With SevenNet-l3i5 (machine-learned potential), we obtain for Ta4Mo3 (space group C2/m) a bulk modulus B0 of 218 GPa.

With MACE-MPA-0 (machine-learned potential), we obtain for Co4Ru2NiPdCu6 (space group Amm2, no. 38) a bulk modulus B0 of 158 GPa.

With MACE-MPA-0 (machine-learned potential), we obtain for CdHg2SeTe2 (space group Imm2, no. 44) a bulk modulus B0 of 35 GPa.

With Stillinger-Weber (force field), we obtain for Cd4HgSeTe4 (space group Cm, no. 8) a bulk modulus B0 of 45 GPa.